Simulation summary

According to DFT (PBEsol), Ag₇AuAl₂Sb (Cm) has an incompressibility of 110 GPa. At the DFT (LDA) level, YAuAgIn(110) surface (F-43m) (slab thickness = 7.3 Å) shows a work function Φ of 3.84 eV. At the r2SCAN+rVV10 level, a neutral rhodium-on-aluminum antisite (next to 6 Al, 3 Co, 1 Cu and 1 Rh) in RhCoCu₂Al₆ (P3m1) (30-site supercell) shows an average DOS within approximately ±0.4 eV of the Fermi level of 0.425 states/eV per atom. At the HISS level, a neutral nickel-on-copper antisite in Ru₂NiCu (P2/m) (32-site supercell) shows an average DOS within approximately ±0.4 eV of the Fermi level of 0.765 states/eV per atom.